We ran PET-OMat-S (machine-learned potential) on a wurtzite BN(112̄0) slab (6.4 Å film) and found that its surface energy is 2.31 J m⁻².
When a zinc-blende ZnS(1 1 0) slab (13.3 Å film) is calculated with DFT-LDA (remark: doubtful: it includes the strain energy of another functional's geometry), the surface energy is 0.66 J m⁻².
When the (100) surface of BaPtSi3 [I4mm] (6.6 Å film) is calculated with SevenNet-l3i5 (machine-learned potential), the surface energy is 0.64 J m⁻².
We ran DFT-LDA on a WTiO₄(0 1 0) slab [Cmmm] (13.9 Å film) (remark: doubtful: it includes the strain energy of another functional's geometry) and found that its surface energy is 1.03 J m⁻².
When a NaFeAs(1 0 0) slab [P4/nmm] (9.7 Å film) is calculated with DFT-LDA (remark: doubtful: it includes the strain energy of another functional's geometry), the surface energy is 1.27 J m⁻².
When the (11-20) surface of Si2CGe [P3m1] (6.8 Å film) is calculated with SevenNet-0 (machine-learned potential), the surface energy is 0.58 J m⁻².
We ran DFT (PBE) on a Mo(0 0 1) slab [Im3̄m] (9.4 Å film) (remark: doubtful: it includes the strain energy of another functional's geometry) and found that its surface energy is 3.22 J m⁻². Experimentally, Mo (Im-3m) has a mean surface energy of 1.96 J/m² (at melting point).
We ran SevenNet-0 (machine-learned potential) on a Ga₂AlAs₃(0 1 0) slab [Imm2] (12.1 Å film) and found that its surface energy is 0.54 J m⁻².
We ran BLYP on a B1 ScP(0 0 1) slab (10.6 Å film) (remark: doubtful: it includes the strain energy of another functional's geometry) and found that its surface energy is 0.49 J m⁻².
When the (100) surface of InGa2As3 [Imm2] (4.1 Å film) is calculated with DFT-LDA, the surface energy is 0.61 J m⁻².
We ran DFT (PBE) on the (11-20) surface of CuCrSe2 [R3m] (5.5 Å film) (remark: doubtful: it includes the strain energy of another functional's geometry) and found that its surface energy is 0.45 J m⁻².
When the (10-10) surface of AuAg [R-3m] (5.1 Å film) is calculated with DFT (PBE), the surface energy is 0.78 J m⁻².
We ran DFT (PBEsol) on an ordered Hf₀.₅Ti₀.₅O₂(0 1 0) slab [P2₁/m] (5.8 Å film) and found that its surface energy is 0.43 J m⁻².
When an YAlO₃(112̄0) slab [R3̄c] (5.3 Å film) is calculated with MACE-MPA-0 (machine-learned potential), the surface energy is 1.03 J m⁻².
We ran PBE+D3(BJ) on a Nowotny–Juza LiZnP(1 1 0) slab (10.2 Å film) (remark: doubtful: it includes the strain energy of another functional's geometry) and found that its surface energy is 0.94 J m⁻².
We ran DFT (PBEsol) on a L10 FePd(1 1 0) slab (3.8 Å film) and found that its surface energy is 2.11 J m⁻².